When the $\mathrm{H_{i}}$-$\mathrm{Y_{Zr}}$ associate in m-ZrO$_2$ (charge -1, spin 1/2, about C1 symmetry, nucleus: Zr with 7 O at 2.14 to 2.26 Å and 1 H at 2.35 Å, with the most spin) is calculated with HSE06 (remark: hardly checked against measurements for such a metal; this charge is never the stable one; much of the isotropic part may be the PAW potential's error; the isotropic part is numerically unsure by about 3 MHz; the orbital term is left out, and may be large; the isotropic part lacks core polarization), the zirconium-91 principal hyperfine coupling (smallest in magnitude) is 41.9 MHz, the ⁹¹Zr principal hyperfine coupling constant of intermediate magnitude is 68.1 MHz and the ⁹¹Zr principal hyperfine coupling constant of largest magnitude is 82.7 MHz.